Crystal	Symmetry	System	Theory	Remark	Maximum zone-center phonon frequency (no LO-TO splitting) [cm-1]
cubic TiS2	Fd-3m	+6.75% shear strain between [110] and [001]	PET-OMat-S (machine-learned potential)	without LO-TO splitting	372